At the DFT-PBEsol level, NiCoGeSi [Pmc21] shows a lowest optical phonon at the zone centre (negative if imaginary) of 125.6 cm⁻¹. According to MACE-MPA-0+D3(BJ) (machine-learned potential), ordered HfS1.5Se0.5 [Cm] has a lowest optical phonon at the zone centre (negative if imaginary) of 54.35 cm⁻¹. According to DFT-PBEsol, GaAlSb2 [Pmc21] has a lowest optical phonon at the zone centre (negative if imaginary) of 39.65 cm⁻¹. At the DFT-PBE level, PdPtSi2 [Pmc21] shows a lowest optical phonon at the zone centre (negative if imaginary) of 46.16 cm⁻¹. At the MEAM (force field) level, Fe3Mn [R-3m] shows a lowest optical phonon at the zone centre (negative if imaginary) of 72.56 cm⁻¹. According to MACE-MPA-0 (machine-learned potential), In2AlP2Sb [Imm2] has a lowest optical phonon at the zone centre (negative if imaginary) of 61.72 cm⁻¹. According to MACE-MPA-0 (machine-learned potential), FeMnTe2 [P-3m1] has a lowest optical phonon at the zone centre (negative if imaginary) of 97.31 cm⁻¹. According to PET-OMat-S (machine-learned potential), CuCo [C2/m] has a lowest optical phonon at the zone centre (negative if imaginary) of 122.8 cm⁻¹. According to PET-MAD-S 1.6 (machine-learned potential), In2GaAl2As5 [R3m] has a lowest optical phonon at the zone centre (negative if imaginary) of 36.88 cm⁻¹. According to PET-OMat-S (machine-learned potential), CuCoGe2 [Pmn21] has a lowest optical phonon at the zone centre (negative if imaginary) of 89.24 cm⁻¹. According to PET-OMat-S (machine-learned potential), NbVC2 [P-6m2] has a lowest optical phonon at the zone centre (negative if imaginary) of 197.0 cm⁻¹. According to DFT-PBEsol, Hf2SrBaO6 [I-42m] has a lowest optical phonon at the zone centre (negative if imaginary) of 22.15 cm⁻¹, a mean electronic relative permittivity of 4.593, a long-wavelength refractive index (mean over directions) of 2.143 and a birefringence (extraordinary less ordinary index) of 0.023. At the DFT-PBEsol level, ordered Hf0.5Ti0.5N [Pmmn] shows a lowest optical phonon at the zone centre (negative if imaginary) of 130.1 cm⁻¹. According to SevenNet-0 (machine-learned potential), Ti3CN2 [P-3m1] has a lowest optical phonon at the zone centre (negative if imaginary) of 140.8 cm⁻¹. At the PET-OMat-S (machine-learned potential) level, AlGaInP3 [Imm2] shows a lowest optical phonon at the zone centre (negative if imaginary) of 75.29 cm⁻¹. According to PET-OMat-S (machine-learned potential), ordered InAs0.4Sb0.6 [R3m] has a lowest optical phonon at the zone centre (negative if imaginary) of 21.51 cm⁻¹. At the PET-OMat-S (machine-learned potential) level, ordered Hf0.5Zr0.5N [P-6m2] shows a lowest optical phonon at the zone centre (negative if imaginary) of 145.1 cm⁻¹. At the Stillinger-Weber (force field) level, ZnHg2Cd2Te5 [R3m] shows a lowest optical phonon at the zone centre (negative if imaginary) of 23.98 cm⁻¹. According to PBE+D3(BJ), Ga3P3H2 [R3m] has a lowest optical phonon at the zone centre (negative if imaginary) of 58.33 cm⁻¹. At the DFT-PBE level, Ti6CN5 [Cmmm] shows a lowest optical phonon at the zone centre (negative if imaginary) of 223.4 cm⁻¹. According to DFT-PBEsol, Al4BSb5 [Imm2] has a lowest optical phonon at the zone centre (negative if imaginary) of 49.36 cm⁻¹. According to PET-MAD-S 1.6 (machine-learned potential), Pb3Sn2S4Se [R3m] has a lowest optical phonon at the zone centre (negative if imaginary) of 12.69 cm⁻¹. At the PET-OMat-S (machine-learned potential) level, Al4InP3As2 [R3m] shows a lowest optical phonon at the zone centre (negative if imaginary) of 47.56 cm⁻¹. At the PET-MAD-S 1.6+D3(BJ) (machine-learned potential) level, HgCdPCl [R3m] shows a lowest optical phonon at the zone centre (negative if imaginary) of 33.22 cm⁻¹. At the PET-OMat-S (machine-learned potential) level, NiTiGe2 [Pmn21] shows a lowest optical phonon at the zone centre (negative if imaginary) of 62.98 cm⁻¹. According to PET-OMAD-S (machine-learned potential), Cd2Pb3S3Te2 [R3m] has a lowest optical phonon at the zone centre (negative if imaginary) of 32.11 cm⁻¹. According to Stillinger-Weber (force field), ordered Cd0.2Zn0.8S [R3m] has a lowest optical phonon at the zone centre (negative if imaginary) of 46.93 cm⁻¹. At the DFT-PBE level, ordered Rb0.5K0.5H [R-3m] shows a lowest optical phonon at the zone centre (negative if imaginary) of 64.90 cm⁻¹. According to PET-OMat-S (machine-learned potential), CoCuLaGe2 [I-4m2] has a lowest optical phonon at the zone centre (negative if imaginary) of 81.00 cm⁻¹. At the PET-MAD-S 1.6 (machine-learned potential) level, Cu2BaPAs [I4mm] shows a lowest optical phonon at the zone centre (negative if imaginary) of 51.73 cm⁻¹. According to PET-OMat-S (machine-learned potential), TiHfSbP [P63mc] has a lowest optical phonon at the zone centre (negative if imaginary) of 76.18 cm⁻¹. According to MACE-MPA-0 (machine-learned potential), Mg2PCl [P-6m2] has a lowest optical phonon at the zone centre (negative if imaginary) of 104.8 cm⁻¹.